First-principles data

Calculations on the reaction Si-N + H2 → Si-H + H-N of one molecule with one Si-N bond in amorphous Si44N62H26 (a model of SiN:H at 20 at.% H concentration) (in the product state for one representative 1.71 Å Si–N bond, attacked Si initially coordinated by 4 N, leaving N by 3 Si at 117° and 126° to that bond) with r2SCAN+rVV10 (remark: the glass is a bond-switching model; the attacked bond doesn't fully break) yield a distance between the attacked Si and the leaving N of 1.88 angstrom, a Si–H distance (attacked atom to the molecule's attacking atom) of 1.50 angstrom, a distance between the attacking H of the molecule and the transferred H of 3.15 angstrom and an interatomic distance between the departing N and the migrating H of 1.04 angstrom.